DFT results

Calculations on an O atom (bonded to 4 In; 3.39 Å from the defect) at interstitial H (charge -1; as H on metal; nearest metals In at 1.8 Å, In at 1.9 Å, Zn at 2.2 Å, Zn at 3.5 Å and In at 3.5 Å) in amorphous In-Zn oxide (In:Zn = 5:1) with r²SCAN (remark: such values missed their lab check; a learned potential made the glass; usually not the lowest form at this charge; the sign means little, as η is near 1) yield a ¹⁷O C_Q of 2.26 MHz and an asymmetry parameter η of the electric field gradient tensor of 0.95.
Calculations on an O atom (bonded to 2 In and 1 Ga; to 3 In and 1 Ga without the defect; 2.88 Å from the defect) at an O vacancy holding two H (charge 0; as two H on metals; the missing O was bonded to 2 In and 1 Ga; nearest metals Ga at 1.9 Å, In at 2.0 Å, In at 2.1 Å, In at 3.4 Å and In at 3.8 Å) in non-crystalline In-Ga oxide of metal composition In:Ga = 2:1 with HSE06 on r2SCAN geometries (remark: such values missed their lab check; a learned potential made the glass; the structure isn't a minimum in HSE06; includes a lasting rearrangement of the glass) yield a ¹⁷O C_Q of 5.13 MHz.